- anatase TiO₂(101) following replacement of oxygen by fluorine on the bare surface, 3.4 O/nm² removed and 2 F added per O, reaction O(surface) + F2(g) → 2 F(surface) + 1/2 O2(g), A = 1.16 nm² per surface cell: r2SCAN+rVV10 (remark: not checked against measurements) mean ΔE_rxn from zero up to this coverage -4.68 eV
- an isolated pair of neutral B and Mo atoms, lowest electronic state found, head-on collision, by centre-of-mass energy: scalar-relativistic Hartree-Fock (remark: not checked against measurements) closest-approach distance at 3000 eV 0.2362 Å
- HCl bound to hydroxylated monoclinic HfO₂(1̄11), areal OH densities: terminal 2.3/nm², bridging 2.3/nm², coverage 0.76 per nm², reacted: split into Cl (on Hf) and H (on O), 1 Cl-H bond opened: rev-vdW-DF2//r2SCAN+rVV10 (remark: not checked against measurements; other products may be lower) reactive adsorption energy from the gas (negative if exothermic) -1.46 eV
- amorphous InGaZnO4 with 6.9 OH per nm², reaction O-H* + SnMe4 → O-SnMe3* + CH4 (first ligand exchange), 1.16 nm² cell: r2SCAN+rVV10 (remark: one patch of a glass that a learned potential made) post-reaction HOMO level of the slab relative to E_vac (any gaseous by-product removed) -5.50 eV, vacuum-aligned lowest empty level of the slab after reaction and purge of any gaseous product -3.64 eV, post-step minus pre-step surface dipole moment per cell (outward positive, any released gas excluded) 0.24 e Å
- amorphous In-Ga oxide (In:Ga = 1:5), O atom (bonded to 1 In and 2 Ga at 1.85 to 2.10 Å), defect-free, quenched sample 2: LAK on r2SCAN geometries (remark: such values missed their lab check; a learned potential made the glass) nuclear quadrupole coupling constant C_Q of ¹⁷O 4.42 MHz
- clean Ru(0001), reaction HfCpCl3 → Hf(C5H5)Cl2* + Cl* (HfCpCl3 = trichloro(cyclopentadienyl)hafnium) at a full inhibitor layer of acetylacetone (enol) (bound by Hacac → C5H7O2* + ½ H2; 2.5 per nm²), less one molecule per cell,, 1.57 nm² slab cell, gas phase at 10 Pa: transition-state theory on r2SCAN+rVV10 (remark: not checked against measurements; an unconfirmed saddle; the inhibitors move aside, over an unknown barrier; with estimated vibrations) kB T² d ln k/dT for the reaction from the adsorbed state at 250 °C 0.40 eV, log10 of the attempt frequency for reaction from the adsorbed state in s⁻¹ at 250 °C 13.1, log10[k(250 °C)/s⁻¹] for the adsorbed precursor state reacting 9.3, log10 of the backward rate constant (s⁻¹) at 250 °C 3.3, log10 of the forward turnover frequency in s⁻¹ at 250 °C, neglecting the reverse reaction 4.1
- SiC (polytype 4H, P63mc) with 7.6×10²⁰ cm⁻³ of As impurities at 1.56% occupancy of the Si sublattice, neutral dopants periodically arranged on quasi-cubic sites (4 C neighbors, symmetry 3m), undoped lattice constants from r2SCAN, SOC omitted: TASK on r2SCAN geometries (remark: the same calculation in HSE06 missed its lab check; another form is close in energy, and other methods may prefer it) optical effective mass along the c axis (undoped host, rigid bands, same electron concentration) 0.497 m0, optical effective mass normal to c of the undoped host at the same electron density in the rigid-band approximation 0.373 m0
- GaAs (space group F-43m), As vacancy at the As core of the 90° Shockley partial, Burgers vector 1/6⟨112⟩, line along ⟨110⟩, glide plane (111), core structure: glide set, with the double-period reconstruction, one defect per 16.0 Å of line: DFT-r2SCAN (remark: this method missed its lab check in Si; includes the potential of a charged line, which depends on the cell; a neighbour fills the vacancy at the core or in the bulk) binding energy to the dislocation (positive = attractive) for a mid-gap Fermi level, charge state -1 at the core and +1 in the bulk 2.36 eV, binding energy to the dislocation in charge state -1 (positive = attractive) 2.55 eV, binding energy to the dislocation in charge state -3 (positive = attractive) 3.00 eV
- hexagonal GeO₂, V_{O} defect, lowest-energy configuration for each charge state: DFT-r2SCAN (remark: not checked against measurements) lowest eigenvalue of the elastic dipole tensor in charge state 0 (positive for lattice expansion) -6.2 eV, second-largest principal component of the elastic dipole tensor for charge state 0 (positive if the defect expands the lattice) -1.7 eV, elastic dipole tensor, max. principal value (q = 0, > 0 for expansion) 0.4 eV
- one F atom on free-standing graphene with a six-atom hole (one ring) whose 6 rim atoms each carry one H: r2SCAN+rVV10 (remark: r2SCAN+rVV10 missed the one such barrier measured; the top is no saddle, but the path's highest minimum; only between two bound sites, not for getting free) permeation barrier across the sheet relative to the landing site 0.00 eV
- gas-phase dissociative ionization e⁻ + HfCl3(OSiMe3) → HfCl2(OSiMe3) + Cl⁺ + 2 e⁻: B2GP-PLYP-D3(BJ)//ωB97X-D3(BJ) (remark: not checked against measurements) thermodynamic threshold energy at 0 K 18.24 eV
- hydroxylated α-cristobalite SiO₂(101) with 4.9 single silanols per nm², reaction O-SiH(NMe2)2* + H2O2 → O-Si(NMe2)2(OH)* + H2O (oxidant's insertion; following O-H* + SiH(NMe2)3 → O-SiH(NMe2)2* + HNMe2; the grafted Si is bonded to one O of the surface), lateral cell area of 1.63 nm²: transition-state theory on r2SCAN+rVV10 (remark: not checked against measurements) log10 of the rate constant in s⁻¹ from the adsorbed state at 300 °C 6.0, log10 of the rate constant in s⁻¹ from the adsorbed state at 400 °C 7.1